Calculated properties

Nb2PdPtGe2 [Pmc21]; MS-B86bl; volume 15.8 Å³ per atom